Crystal  Functional  Shortest Cu–Cu interatomic distance [Å]
sigma-3 asymmetric tilt grain boundary (445̄)/(2̄2̄7) with tilt axis [11̄0] in fcc Cu  r2SCAN  2.38